| Compound | System | Functional | Remark | Quadrupole coupling C_Q of ¹⁷O [MHz] |
|---|---|---|---|---|
| InGaZnO4 (amorphous, low density, 5.24 g/cm³) | O atom (bonded to 2 Ga and 1 Zn; 2.96 Å from the defect) at an O vacancy (charge 0; the missing O was bonded to 2 In and 2 Zn; nearest metals In at 1.8 Å, In at 2.2 Å, Zn at 2.5 Å and Zn at 2.6 Å) | LAK on r²SCAN geometries | such values missed their lab check; a learned potential made the glass | 3.62 |